First-principles data

Ga3Al2SbAs4 (R3m); GFN1-xTB (tight binding); lowest optical phonon at the zone centre (negative if imaginary) 25.30 cm⁻¹
AlGa2N6Sc3 (No. 8), biaxially strained by -0.8% in the (100) plane; PBE; lowest optical phonon at the zone centre (negative if imaginary) 114.0 cm⁻¹; mean electronic relative permittivity 6.309; long-wavelength refractive index (mean over directions) 2.512
Zn4STe2Se (Pmm2); Stillinger-Weber (force field); lowest optical phonon at the zone centre (negative if imaginary) 70.42 cm⁻¹
F2HTl (No. 123); PET-MAD-S 1.6 (machine-learned potential); lowest optical phonon at the zone centre (negative if imaginary) -53.67 cm⁻¹
Cu2PbS4Zr (No. 6); PET-OMat-S (machine-learned potential); lowest optical phonon at the zone centre (negative if imaginary) 36.31 cm⁻¹
AlGa2In3N6 (No. 8); GFN1-xTB (tight binding); lowest optical phonon at the zone centre (negative if imaginary) 65.00 cm⁻¹
BaCdOS (No. 63); MACE-MPA-0 (machine-learned potential); lowest optical phonon at the zone centre (negative if imaginary) -49.62 cm⁻¹
HfO6Sr2Ti (No. 87), constrained to the Sr2HfZrO6 lattice; PBEsol; lowest optical phonon at the zone centre (negative if imaginary) -48.99 cm⁻¹; mean electronic relative permittivity 5.314; long-wavelength refractive index (mean over directions) 2.305; birefringence (extraordinary less ordinary index) 0.004